Simulation summary

| crystal | symmetry | theory | volume [Å³/atom] |
|---|---|---|---|
| BaIn2Te4 | No. 66 | DFT-r2SCAN | 39 |
| Ag2HgGeO4 | No. 42 | DFT-r2SCAN | 15 |
| AlSiCN | P3m1 | DFT-HSE06 | 10 |
| La2YSb2 | No. 127 | DFT-PBEsol | 30 |